First-principles data

| formula | space group | system | method | remark | result |
|---|---|---|---|---|---|
| AlS₃TeTlZn | P1 | - | DFT-PBEsol | - | hole effective mass (harmonic mean over directions) 0.232 m₀; polycrystalline shear modulus in the Voigt-Reuss-Hill approximation 18.67 GPa; modulus of elasticity (Hill average) 48.39 GPa; highest zone-center phonon frequency of the computed cell 420.2 cm^-1; Poisson's ratio from the Hill-averaged bulk and shear moduli 0.296; aggregate compressional wave velocity VP 3.585 km/s |
| Ba₃S₂Se | P-3m1 | - | DFT-PBEsol | - | hole effective mass (harmonic mean over directions) 0.541 m₀; polycrystalline shear modulus in the Voigt-Reuss-Hill approximation 24.82 GPa; modulus of elasticity (Hill average) 62.75 GPa; C11 75.44 GPa; C12 24.71 GPa |
| KGaSe2 | C2/c | - | DFT-PBEsol | - | hole effective mass (harmonic mean over directions) 0.926 m₀; polycrystalline shear modulus in the Voigt-Reuss-Hill approximation 8.49 GPa; modulus of elasticity (Hill average) 21.63 GPa; Poisson's ratio from the Hill-averaged bulk and shear moduli 0.275; aggregate compressional wave velocity VP 2.685 km/s |
| KRhSe₂ | R3m | - | rev-vdW-DF2 | - | hole effective mass (harmonic mean over directions) 1.333 m₀ |
| As₂Au₆O₆SSe | R3 | - | DFT-PBEsol | - | hole effective mass (harmonic mean over directions) 0.879 m₀ |
| AlBGa₃N₅ | R3m | - | TASK | - | hole effective mass (harmonic mean over directions) 0.606 m₀ |
| Na4BaP2 | R-3m | - | DFT-PBEsol | - | hole effective mass (harmonic mean over directions) 0.714 m₀; polycrystalline shear modulus in the Voigt-Reuss-Hill approximation 19.03 GPa; modulus of elasticity (Hill average) 47.37 GPa; C11 64.80 GPa; C12 22.81 GPa |
| AlH₂K | Cmcm | - | WC | doubtful | hole effective mass (harmonic mean over directions) 0.328 m₀ |
| GaAlS3 | R32 | - | DFT-PBEsol | - | hole effective mass (harmonic mean over directions) 0.593 m₀; polycrystalline shear modulus in the Voigt-Reuss-Hill approximation 44.09 GPa; modulus of elasticity (Hill average) 115.2 GPa; C11 169.7 GPa; C12 77.24 GPa |
| AlB₄N₅ | R3m | - | DFT (r2SCAN) | - | hole effective mass (harmonic mean over directions) 0.928 m₀ |
| Ga₄S₃Se | Cm | - | SCAN+rVV10 | - | hole effective mass (harmonic mean over directions) 0.399 m₀ |
| BePbTe₃Zn | Cc | - | SCAN+rVV10 | - | hole effective mass (harmonic mean over directions) 0.499 m₀ |
| NaScCuAgCl6 | R3 | - | DFT (r2SCAN) | doubtful | hole effective mass (harmonic mean over directions) 4.085 m₀ |
| Zr4S5Se3 | Pm | - | r2SCAN+D3(BJ) | - | hole effective mass (harmonic mean over directions) 0.463 m₀ |
| BeLiO₄V | I-4 | - | DFT (LDA) | doubtful | hole effective mass (harmonic mean over directions) 4.833 m₀ |
| BrCl₂K | R-3m | - | vdW-DF-cx | - | hole effective mass (harmonic mean over directions) 1.753 m₀; polycrystalline shear modulus in the Voigt-Reuss-Hill approximation 5.68 GPa; modulus of elasticity (Hill average) 14.99 GPa; C11 20.97 GPa; C12 12.28 GPa |
| MgIn2GeN4 | I-4 | - | HLE17 | doubtful | hole effective mass (harmonic mean over directions) 0.449 m₀ |
| CsMg₂NaP₂ | P4mm | - | DFT-PBEsol | - | hole effective mass (harmonic mean over directions) 0.676 m₀; polycrystalline shear modulus in the Voigt-Reuss-Hill approximation 13.56 GPa; modulus of elasticity (Hill average) 34.18 GPa; C11 71.77 GPa; C12 3.91 GPa |
| BeLiP | P4/nmm | +1.5% strain applied along the [001] axis | LDA (VWN) | - | hole effective mass (harmonic mean over directions) 0.355 m₀ |
| Ca₂Hf₃O₈ | C2/m | - | r2SCAN+D3(BJ) | doubtful | hole effective mass (harmonic mean over directions) 1.950 m₀ |
| AsBMg₃O₃ | P6₃/mmc | - | SOGGA | - | hole effective mass (harmonic mean over directions) 0.184 m₀ |
| MgAs2 | I4122 | - | DFT (r2SCAN) | - | hole effective mass (harmonic mean over directions) 0.327 m₀ |
| HgLi₂Se₄Si | I-42m | - | r2SCAN+D3(BJ)-ATM | - | hole effective mass (harmonic mean over directions) 1.335 m₀ |
| KSSe₂Sn | P-1 | - | DFT (LDA) | - | hole effective mass (harmonic mean over directions) 1.222 m₀ |